Computed values

crystal	symmetry	system	theory	shortest Cl–Al bond length, q = +2 [angstrom]	Δr(Cl) from the lattice site, q = +2 [angstrom]	shortest Cl–Al bond length, q = 0 [angstrom]	Δr(Cl) from the lattice site, q = 0 [angstrom]
InAl3P4	P-43m	Cl atom occupying a P lattice site (Cl_P), chemically ordered alloy	HSE06	2.62	0.05	2.31	1.04